Experiment gives unstrained Ir3Nb (L12, Pm-3m) a density of 18.8 g/cm³. Cu3Au-type Ir3Nb (ε_biax = +2.25% in the (001) plane) was studied in DFT-r2SCAN, where its crystal density equals 18.26 g cm⁻³, its average nearest-neighbor distance ⟨dNN⟩ equals 2.764 angstrom, its distance from iridium to the closest atom in its first coordination shell equals 2.764 angstrom, its maximum first-shell bond length around iridium equals 2.819 angstrom and its out-of-plane strain ε⊥ for the (001) orientation equals -1.765 %.

Within rVV10, Sn3GeSe4 (Cm, monoclinic) is found to have a formation energy per atom of -0.29 eV/atom.